Computed values

formula  system  method  remark  Gibbs energy ΔG of the post-reactive complex relative to the reactants at infinite separation (25 °C) [kJ mol⁻¹]
wet-etch step in which HF and H3O⁺ in water jointly break the In-O bond of the In2O3 cluster model InF2(H2O)-OIn(OH)2(H2O)  3 more waters included explicitly, 1 mol dm⁻³ etchant with its components already associated, metal first takes up the new ligand  ωB97M-V/SMD//B3LYP-D4  this method missed its lab check; includes the metal's uptake of water; the metal may hold too few waters; forms with a further bridge, which can be much lower, were left out  -137.2
breaking of the Si-N bond by F⁻(aq) in silicon nitride modeled as the cluster Si(OH)3-NHSiH3  4 additional explicit H₂O, etchant at 1 mol L⁻¹, associative reaction path  ωB97M-V/C-PCM//B3LYP-D4  this method missed its lab check  -12.4
reaction of H3PO4 with the indium silicate model compound In(OH)2(H2O)-OSi(OH)3 to break the In–O bond under aqueous conditions  microsolvated by 3 extra waters, 1 mol/L etchant, metal binds the entering ligand first  r²SCAN-D4/SMD//B3LYP-D4  this method missed its lab check; includes the metal's uptake of water; the metal may hold too few waters; forms with a further bridge, which can be much lower, were left out  -86.9
aqueous-phase reaction of OH⁻ with Ge(GeH3)(OH)2-GeH3 (Ge cluster model) that breaks the Ge-Ge bond  1 M etchant, no further explicit water, associative path  PBE0-D3(BJ)/SMD//B3LYP-D4  this method missed its lab check; with so few waters the separated reactants lie too high, so the etchant seems too reactive  -22.9
the aqueous cleavage of the Ga-O bond of Ga(OH)2(H2O)-OGa(OH)2(H2O) (a cluster model of Ga2O3) by H2PO4⁻  3 further explicit waters, etchant at 1 mol/L, a path on which the metal first binds the new group  PBE0-D3(BJ)/SMD//B3LYP-D4  this method missed its lab check; includes the metal's uptake of water; the metal may hold too few waters; forms with a further bridge, which can be much lower, were left out  -37.7
HF2⁻-induced splitting of GaCl2(H2O)-OGa(OH)2(H2O) (Ga2O3 model cluster) at its Ga–O bond under aqueous conditions  microsolvated by 3 extra waters, 1 mol/L etchant, metal binds the entering ligand first  ωB97M-V/C-PCM//B3LYP-D4  this method missed its lab check; includes the metal's uptake of water; the metal may hold too few waters; forms with a further bridge, which can be much lower, were left out  -19.4
H2O2-induced oxidation in water of the In–P linkage in an In(OH)2(H2O)–PH2 cluster representing InP  4 additional explicit water molecules, 1 M etchant, stepwise oxidation  LC-ωPBE-D3(BJ)/SMD//B3LYP-D4  this method missed its lab check; includes the metal's uptake of water; the metal may hold too few waters  -410.5
the aqueous cleavage of the Sn-O bond of Sn(OH)3-OSi(OH)3 (a cluster model of a silicate of Sn) by acid hydrolysis with H3O⁺  3 further explicit waters, etchant at 1 mol/L, hydrolysis  ωB97M-V/SMD//B3LYP-D4  this method missed its lab check; includes the metal's uptake of water; the metal may hold too few waters; forms with a further bridge, which can be much lower, were left out  -25.7